Calculated properties

According to r2SCAN, O at an interstitial site in amorphous In-Ga-Zn oxide (In:Ga:Zn = 2:1:1 at. ratio) (at a site where it rests at charge 0 as a peroxide ion, with O bonded to In at 2.25 Å, In at 2.30 Å, In at 2.63 Å, and O bonded to In at 2.18 Å, In at 2.29 Å, In at 2.30 Å, Fermi level at the conduction band minimum, against ½O2) (remark: a learned potential made the glass; not checked against measurements, and a related check on crystals missed; a single hole may be bound too weakly; one site in one model; includes a lasting rearrangement of the glass) has a charged-state formation energy (q = -1) of 0.11 eV. According to r2SCAN+rVV10//rev-vdW-DF2, CH3NH adsorbed on the Si-terminated (112) surface of tetragonal MoSi2 (remark: the same calculation in rev-vdW-DF2 missed its lab check) has a formation energy E_f with respect to gaseous CH4, NH3 and H2 of -0.13 eV.